Simulation summary

r²SCAN predicts that rhombohedral Cd₂Sn₂SeTe₃ (space group R3m, rhombohedral) has a c33 of 75.17 GPa, a c44 of 25.98 GPa, a Poisson's ratio from the Hill-averaged bulk and shear moduli of 0.303, a longitudinal wave speed cL in a polycrystal of 3.506 km/s, an isotropic aggregate VS of 1.863 km/s and a Debye temperature from elastic wave velocities of 202.2 K.
GGA-PBEsol gives Be2Pb3S3Se2 (space group R-3m) a V/N of 20.5 A^3/atom.
GGA-PBEsol gives orthorhombic manganese zinc gallium germanide Mn₄ZnGa₃Ge₄ (space group Amm2, orthorhombic) a bulk elastic modulus of 133 GPa.
HISS+SOC gives Ba2LuPO6 (space group Fm-3m) (+1.6% biaxial strain in the (001) plane) a computed direct band gap of 6.961 eV, a strain energy of 6.527 meV per atom and a mean in-plane normal stress in the tension-positive convention of 5.125 GPa.
optB86b-vdW gives orthorhombic V₂Ni intermetallic (space group Fmmm, orthorhombic) a mean density of states in a window of roughly ±0.2 eV centred on EF of 0.998 states/eV per atom and an avg. Fermi velocity vF of 3.343 10⁵ m/s.
HSEsol+SOC predicts that tetragonal hafnium indium selenide HfInSe (space group P4/nmm, tetragonal) has a mean density of states in a window of roughly ±0.2 eV centred on EF of 0.278 states/eV per atom.
PET-OMAD-S (machine-learned potential) predicts that monoclinic Sr₂Ca₂Zn₂P₂BiSb (space group Cm, monoclinic) has an isotropic shear modulus μ (Hill approximation) of 25.25 GPa, an isotropic Young's modulus in the Voigt–Reuss–Hill (VRH) scheme of 62.92 GPa, a Poisson's ratio from the Hill-averaged bulk and shear moduli of 0.246, a longitudinal wave speed cL in a polycrystal of 3.872 km/s, an isotropic aggregate VS of 2.248 km/s and a Debye temperature from elastic wave velocities of 251.1 K.
PBE0 gives orthorhombic beryllium zinc telluride BeZnTe₂ (space group Pmn2₁, orthorhombic) a computed direct band gap of 3.353 eV.
SevenNet-0+D3(BJ) (machine-learned potential) gives SrMg5P4 (space group P-3m1) a bulk elastic modulus of 64 GPa.
SevenNet-l3i5 (machine-learned potential) predicts that rhombohedral thallium lead bromide TlPbBr₃ (space group R3c, rhombohedral) has a bulk elastic modulus of 18 GPa.
HSEsol gives orthorhombic HgBe₃STe₃ (space group Amm2, orthorhombic) a computed direct band gap of 1.437 eV.
r²SCAN+rVV10 gives rhombohedral WSnS₂Se₂ (space group R3m, rhombohedral) (remark: without LO-TO splitting) a highest Γ-point phonon frequency of 391 cm-1.